K₂Zn₅As₄ (Cmcm, orthorhombic) / r2SCAN / electrons per atom (filled shells, K 3p): 6.0 / band centre from the valence band top (filled shells, K 3p): -14.76 eV / electrons per atom (filled shells, Zn 3d): 10 / band centre from the valence band top (filled shells, Zn 3d): -7.32 eV / electrons per atom (filled shells, As 4s): 1.8 / band centre from the valence band top (filled shells, As 4s): -10.82 eV
PaU4O10 (I4/m) / r2SCAN+U / mean Bader basin volume (Pa): 15.2 Å³ / mean Bader basin volume (U): 16.5 Å³ / mean Bader basin volume (O): 12.5 Å³
BaAg₂O₄ (I4₁/a, tetragonal) / r2SCAN / electrons per atom (filled shells, Ag 4d): 9.1 / band centre from the valence band top (filled shells, Ag 4d): -4.07 eV / electrons per atom (filled shells, Ba 5p): 5.9 / band centre from the valence band top (filled shells, Ba 5p): -10.18 eV / electrons per atom (filled shells, O 2p): 5.0 / band centre from the valence band top (filled shells, O 2p): -2.08 eV
K₂CrSnBr₆ (P2₁/c, monoclinic) / r2SCAN+U+rVV10 / energy above hull: 29 meV/atom / density: 3.92 g/cm³ / formation energy with spin-orbit coupling: -1.311 eV/atom
ScIrZn₂ (I4/mmm, tetragonal) / r2SCAN / absorption of a small sphere in water (400 to 700 nm): 7.3 μm²/μm³ / absorption of a small sphere in water (700 to 1350 nm): 8.1 μm²/μm³
BaSrPb (Pnma, orthorhombic) / r2SCAN / mean Bader basin volume (Ba): 35.4 Å³ / mean Bader basin volume (Sr): 24.6 Å³ / mean Bader basin volume (Pb): 67.2 Å³
NpNi4Au (F-43m) / r2SCAN / electrons per atom (filled shells, Au 5d): 9.5 / band centre from the Fermi level (filled shells, Au 5d): -4.80 eV
RbLaMo₂O₈ (P4/nnc, tetragonal) / r2SCAN / electrons per atom (filled shells, Mo 4d): 3.4 / band centre from the valence band top (filled shells, Mo 4d): -3.53 eV / electrons per atom (filled shells, O 2p): 4.7 / band centre from the valence band top (filled shells, O 2p): -1.81 eV
LaTiGe (I4/mmm, tetragonal) / r2SCAN / formation energy: -0.72 eV per atom
MgCr₃(SO₄)₆ (R3, rhombohedral) / r2SCAN+U / energy above hull: 13 meV/atom / density: 2.96 g/cm³
GdAg2CrO4 (P-3m1) / r2SCAN+U / Curie Weiss temperature: -12 K
BaAlSi (P-6m2) / r2SCAN / states at the Fermi level per eV per atom of its element (Ba 5d): 0.77 / states at the Fermi level per eV per atom of its element (Al 3p): 0.32 / states at the Fermi level per eV per atom of its element (Si 3p): 0.17